1. Mn2Fe3(311) surface [No. 15]: r2SCAN WF 4.1 eV
2. Ta5Mn3(104) surface [No. 123], spin polarisation off: r2SCAN WF 4.7 eV
3. Li2Pt(30-31) surface [No. 191]: r2SCAN WF 2.9 eV
4. Na2Pd6B(331) surface [No. 225]: r2SCAN WF 4.0 eV
5. C15 CaPt2 [Fd-3m], (111) surface: r2SCAN WF 3.0 eV
6. Pr2Ni(201) surface [No. 12], spin polarisation off: r2SCAN WF 2.5 eV
7. TlY5Te4(110) surface [No. 87]: r2SCAN WF 2.8 eV
8. Sr3Pd2P3(041) surface [No. 63]: r2SCAN WF 3.0 eV
9. Zr2FeNi6(26-1) surface [No. 12]: r2SCAN WF 4.0 eV
10. Ti5O2(001) surface [No. 15]: r2SCAN WF 3.0 eV
11. Zr5Si3N(11-22) surface [No. 193]: r2SCAN WF 3.5 eV
12. W4Mo5(301) surface [No. 139]: r2SCAN WF 4.7 eV
13. NbW4 [R-3m], (10-10) surface: r2SCAN WF 4.1 eV
14. Ba3Ir(11-20) surface [No. 193]: r2SCAN WF 2.3 eV
15. CsCl-type CaTl(211) surface [No. 221]: r2SCAN+rVV10 WF 3.2 eV
16. MgFeCo(011) surface [No. 74]: r2SCAN WF 3.5 eV
17. NbPd7(116) surface [No. 139]: r2SCAN WF 4.9 eV
18. Ta2Ga4C5(0001) surface [No. 166]: r2SCAN WF 3.4 eV
19. Sc3AsTe2 [C2/m], (10-1) surface: r2SCAN+rVV10 WF 3.5 eV
20. ScNi4In(100) surface [No. 216], spin polarisation off: r2SCAN+rVV10 WF 3.7 eV
21. ZrFe3(310) surface [No. 221]: r2SCAN WF 3.7 eV
22. Sc2Hf3N4(10-13) surface [No. 164]: r2SCAN WF 2.9 eV
23. CrAl3(213) surface [No. 139]: r2SCAN WF 4.3 eV
24. YCu2Si2(102) surface [No. 139]: r2SCAN WF 3.6 eV
25. SrMg2Pd(041) surface [No. 63]: r2SCAN+rVV10 WF 3.1 eV
26. A15 Ta3Sn(221) surface: r2SCAN WF 4.0 eV
27. Fe3Pb(012) surface [No. 59]: r2SCAN WF 4.2 eV
28. TiNb4In(100) surface [No. 65]: r2SCAN WF 4.5 eV
29. Y12Pd6Al(100) surface [No. 204]: r2SCAN WF 3.3 eV
30. LaMg3Ga2 [C2/m], (100) surface: r2SCAN WF 3.5 eV
31. Y2MgZn3(10-10) surface [No. 164]: r2SCAN WF 3.6 eV
32. ZnIn5O8(100) surface [No. 216]: r2SCAN WF 3.8 eV